Calculations on substitutional Si on the Sb site (Si_Sb) in Zr₆VSb₂ in P31m (1/6 substitution) with HSE06 hybrid DFT yield a substitution energy of 0.32 eV.